DFT results

BSeCl in Amm2 by rVV10 => max. Γ phonon freq. (computed cell) 978.6 cm-1
NiPt3Al in Cm by r2SCAN+rVV10 => N(E) within ~0.4 eV of EF 0.941 states/eV per atom, formation energy referenced to the I4/m phases of Ni4Al and Pt4Al -56.58 meV per atom
CsNaCl2 in P4/nmm, No. 129 by WC => calculated band gap 4.67 eV
Hf2ZrTi3N6 in C2/m, No. 12, uniaxial [100] strain of +1.6% by HSE03+SOC => calculated band gap 0.00 eV
Ir5Ni in P4/mmm, No. 123, +2% (110) biaxial strain by PBEsol => cell volume per atom 13.8 Å³ per atom
MnP-type ZrTe by r2SCAN+SOC => N(E) within ~0.4 eV of EF 0.443 states/eV per atom
GdYIr3Ga in R3m, No. 160 by PBEsol => bulk modulus B0 178 GPa
TaTiSiC3 in P3m1 by r2SCAN => N(E) within ~0.2 eV of EF 0.334 states/eV per atom
Ag2In2Te3Se in C2, No. 5 by r2SCAN => mean nearest-neighbour (NN) distance of tellurium for a coordination number of 4 2.804 angstrom, mean nearest-neighbour (NN) distance of selenium for a coordination number of 4 2.653 angstrom
Ti3S2O4 in C2/m by PBEsol+DMFT => highest long-lived on-site d-electron moment in the paramagnetic (PM) phase 0.006 μ_B, largest instantaneous d-electron local moment 1.257 μ_B
Ti3Ir2In3 in P-62m, No. 189 by PBEsol => formation energy per atom -0.55 eV per atom
CaLiBi in I4/mmm, No. 139 by PBEsol => N(E) within ~0.2 eV of EF 0.303 states/eV per atom
YPd in Cmcm, No. 63 by SCAN+rVV10 => N(E) within ~0.2 eV of EF 0.654 states/eV per atom, Fermi-surface average of vF 4.854 10⁵ m/s
BiAlO3 in R-3, No. 148 by r2SCAN+D3(BJ) => formation energy per atom -2.29 eV per atom
GeC in P4_2/mnm, No. 136 by r2SCAN => calculated direct band gap 2.616 eV
PbSiO4 in C222_1, No. 20 by HSE06 => calculated band gap 2.86 eV
hexagonal CdSe, under biaxial strain of +2% in the (10-10) plane, other dimensions fixed by GLLB-SC => calculated band gap 1.28 eV [expt.: unstrained CdSe (hexagonal, P63mc): band gap = 1.74 eV]
K2PbSe2 in P-3m1, No. 164 by LDA (remark: doubtful: it includes the strain energy of another functional's geometry) => formation energy per atom -0.79 eV per atom
MgLa in P4/nmm by PBEsol => (ρλ)_c 12.68 10⁻¹⁶ Ω m²
MgFeGa in I4mm, No. 107 by r2SCAN (remark: not the ground state; doubtful) => formation energy per atom 0.08 eV per atom
BaRh6Si4 in P-6m2 by vdW-DF-cx => cell volume per atom 15.2 Å³ per atom
Ca2O2Br3 in C2/m, No. 12 by optB86b-vdW => N(E) within ~0.4 eV of EF 0.457 states/eV per atom
chalcopyrite ZnSiSb2 by PBEsol => directional harmonic mean hole mass ⟨1/mh*⟩⁻¹ 0.088 m₀, G_VRH 32.12 GPa, VRH-averaged elastic modulus E 81.05 GPa, C11 86.61 GPa, C12 41.35 GPa, C13 42.26 GPa
Ca3BBiO3 in P63/mmc, on the lattice of Ca3BSbO3 by r2SCAN => nearest-neighbor distance averaged over all atoms 1.995 angstrom, average distance from the Bi site to its 8 nearest neighbors 3.278 angstrom
CsCaAt3 in P6_3/mmc, No. 194 by r2SCAN+D3(BJ)-ATM => ε∞ (isotropic average) 3.660, zero-frequency electronic refractive index (directional average) 1.913, birefringence n∥ − n⊥ relative to the optic axis -0.008
Li2TlGaTe4 in I-4, No. 82, uniaxial [001] strain of +2% by PBEsol => cell volume per atom 31.4 Å³ per atom
InGaS3 in Cmc2_1, No. 36, -0.75% (010) biaxial strain by r2SCAN+D3(BJ) (remark: without LO-TO splitting) => highest optical phonon frequency at Γ 400 cm-1
Ti4PAsBiSb in P2/m, +3% biaxial strain in the (001) plane, other dimensions held by r2SCAN => softest optical mode frequency at q = 0 (negative if unstable) 61.81 cm-1
VWS2Te2 in P3m1, No. 156 by r2SCAN+rVV10 => softest optical mode frequency at q = 0 (negative if unstable) 22.73 cm-1
AuSnAs in R3m, No. 160 by PBEsol => bulk modulus B0 49 GPa
alpha′-Ag3In in Pm-3m, +0.5% uniaxial strain along [111] by HISS => N(E) within ~0.2 eV of EF 0.234 states/eV per atom, Fermi-surface average of vF 14.91 10⁵ m/s
Ca3VO4 in P2/c, No. 13 by HSE06+BSE => binding energy of the first direct exciton 2.368 eV